DFT results

Cs2TlMg2Br7 (space group I4/mmm) was studied in r2SCAN+rVV10, where its distance to the convex hull equals 46 meV atom⁻¹, its cohesive energy Ec equals 3.20 eV per atom, its ρ equals 4.56 g/cc and its ΔEf with SOC equals -1.683 eV per atom.

TlScGeBr6 (space group P312) was studied in r2SCAN+rVV10, where its distance to the convex hull equals 35 meV atom⁻¹, its cohesive energy Ec equals 3.42 eV per atom, its ρ equals 4.47 g/cc and its ΔEf with SOC equals -1.228 eV per atom.

Within DFT (r2SCAN), CaEu₂O₆Te (space group R3̄, rhombohedral) is found to have a distance to the convex hull of 108 meV atom⁻¹, a cohesive energy Ec of 5.14 eV per atom, a ρ of 6.76 g/cc and a ΔEf with SOC of -2.555 eV per atom.

Within DFT (r2SCAN), B₁₂ClH₁₂Tl₃ (space group R3̄m, rhombohedral) is found to have a distance to the convex hull of 2 meV atom⁻¹, a cohesive energy Ec of 4.23 eV per atom, a ρ of 4.12 g/cc and a ΔEf with SOC of -0.284 eV per atom.